First-principles data

Ba₂PdO₃ [Immm, no. 71]
functional: DFT (r2SCAN)
net moment: 0.0 μB/atom

Nb₄Sn₃ [I4/mmm, no. 139]
functional: DFT (r2SCAN)
net moment: 0.0 μB/atom

MoAlGe [P3₂12, no. 153]
functional: DFT (r2SCAN)
net moment: 0.0 μB/atom

ScAlSi [Cmcm, no. 63]
functional: DFT (r2SCAN)
net moment: 0.0 μB/atom

Mn₂Fe₃Al₃ [Immm, no. 71]
functional: DFT (r2SCAN)
net moment: 0.0 μB/atom

silicon monoselenide [Cmc2₁, no. 36]
functional: r2SCAN+rVV10
net moment: 0.0 μB/atom

titanium nitride
functional: DFT (PBEsol)
net moment: 0.0 μB/atom

Ti6Ga2O [Fm-3m]
functional: DFT (r2SCAN)
net moment: 0.0 μB/atom

TiMoP [P6̄2m, no. 189]
functional: DFT (r2SCAN)
net moment: 0.0 μB/atom

double perovskite Ba₂ScTaO₆ [Fm3̄m, no. 225]
functional: DFT (r2SCAN)
net moment: 0.0 μB/atom

rock-salt ScN [Fm-3m]
functional: DFT (r2SCAN)
net moment: 0.0 μB/atom

Ba₄Bi₂O [I4mm, no. 107]
functional: r2SCAN+rVV10
net moment: 0.0 μB/atom

LaNi₂Al₅ [Immm, no. 71]
functional: DFT (r2SCAN)
net moment: 0.0 μB/atom

D03 triiron aluminide
functional: DFT (r2SCAN)
net moment: 1.9 μB/atom
lab value: saturation moment per atom = 1.3 μB

P-Ti₃AlC
functional: DFT (r2SCAN)
net moment: 0.0 μB/atom

Li2NiSn2 [I41/amd]
functional: DFT (r2SCAN)
net moment: 0.0 μB/atom

ZrTi₂O [Cmmm, no. 65]
functional: DFT (r2SCAN)
net moment: 0.0 μB/atom

sodium selenite [P2₁/c, no. 14]
functional: r2SCAN+rVV10
net moment: 0.0 μB/atom

C54-titanium disilicide
functional: DFT (r2SCAN)
net moment: 0.0 μB/atom

BaCaI₄ [P2/c, no. 13]
functional: r2SCAN+rVV10
net moment: 0.0 μB/atom

Hf₃SnO₈ [P1, no. 1]
functional: DFT (r2SCAN)
net moment: 0.0 μB/atom

C14 VBe2 [P63/mmc]
functional: DFT (r2SCAN)
remark: the magnetic order is undecided
net moment: 0.0 μB/atom

Ag3Al [Pm-3m]
functional: DFT (r2SCAN)
net moment: 0.0 μB/atom

Ta₂Tc [I4/mmm, no. 139]
functional: r2SCAN+rVV10
net moment: 0.0 μB/atom